Crystal & Space group & System & Functional & Remark & Result \\
\hline
hafnium zirconate (HfZrO4) & Cmmm & uniaxial ε_[001] = +3%, ε⊥ = 0 & GGA-PBE & - & average nearest-neighbor distance 2.119 Å; minimum first-shell coordination distance d_min of Zr 2.132 Å; longest Zr–neighbour distance in the first coordination sphere 2.143 Å \\
NaNbSeS & P-6m2 & - & LDA & - & electron effective mass m* 0.50 m_0 \\
cubic perovskite BaNbO3 & Pm-3m & - & LDA & - & computed band-gap energy 0.00 eV \\
Nb2Se5 & P2/m & P = 2 GPa & revTPSS & doubtful: it includes the strain energy of another functional's geometry & H − H(I4/mmm) -281.3 meV/atom \\
dititanium nitride (Ti2N) & R-3m & - & rSCAN & - & near-Fermi-level density of states (DOS, window half-width ≈ 0.2 eV) 0.809 states/eV per atom; average electron speed at the Fermi level 3.027 10⁵ m/s \\
NiSi3P4 & I-42m & P = 2 GPa & MACE-MPA-0 (machine-learned potential) & - & frequency of the lowest Γ-point optical mode (negative values denote imaginary frequencies) 106.2 cm⁻¹ \\
La2ScFeO6 & P4/mmm & - & HSE & - & maximum local spin moment 2.878 μ_B \\
cubic perovskite caesium cadmium fluoride & - & uniaxially strained by +3.6% along [001] & CHGNet 0.3.0+D3(BJ) (machine-learned potential) & - & E_strained − E_unstrained 4.635 meV/atom; uniaxial stress (tension positive) 2.024 GPa \\